DFT results

1. SnNiNd (Pnma, #62): r²SCAN ρλ product along the least favorable axis 27.7 ×10⁻¹⁶ Ω m²
2. AlRu3Sc2 (Cmmm, #65): r²SCAN ρλ product along the least favorable axis 10.2 ×10⁻¹⁶ Ω m²
3. Au6Ca5 (Immm, #71): r²SCAN ρλ product along the least favorable axis 18.8 ×10⁻¹⁶ Ω m²
4. Bi2AuSr4 (R-3m, #166): r²SCAN+rVV10 ρλ product along the least favorable axis 34.3 ×10⁻¹⁶ Ω m²
5. ZnNiTiP3O12 (R3c, #161): r²SCAN+U ρλ product along the least favorable axis 191 ×10⁻¹⁶ Ω m², transport spin polarization 100 %
6. AgZr3 (Imm2, #44): r²SCAN ρλ product along the least favorable axis 17.5 ×10⁻¹⁶ Ω m²
7. Ti6FeGa2 (P-62m): r²SCAN ρλ product along the least favorable axis 23.8 ×10⁻¹⁶ Ω m², transport spin polarization 20 %
8. TaVAl (Amm2): r²SCAN ρλ product along the least favorable axis 71.5 ×10⁻¹⁶ Ω m²
9. CeRhC2 (P43): r²SCAN ρλ product along the least favorable axis 265 ×10⁻¹⁶ Ω m², transport spin polarization 49 %
10. InCu8Mg3 (P3m1, #156): r²SCAN ρλ product along the least favorable axis 17.8 ×10⁻¹⁶ Ω m²
11. WPr2C2 (P42/mnm, #136): r²SCAN ρλ product along the least favorable axis 49.4 ×10⁻¹⁶ Ω m²
12. ZnRhNb (Imm2, #44): r²SCAN ρλ product along the least favorable axis 20.7 ×10⁻¹⁶ Ω m²
13. Al3AuLa2 (P63/mmc, #194): r²SCAN ρλ product along the least favorable axis 29.8 ×10⁻¹⁶ Ω m²
14. ScPtZn4 (P6/mmm): r²SCAN ρλ product along the least favorable axis 13.1 ×10⁻¹⁶ Ω m²
15. Ir5Ca2B4 (Fmmm, #69): r²SCAN ρλ product along the least favorable axis 24.2 ×10⁻¹⁶ Ω m²
16. Zn3Ti3Hf2 (Pmmm, #47): r²SCAN ρλ product along the least favorable axis 36.4 ×10⁻¹⁶ Ω m²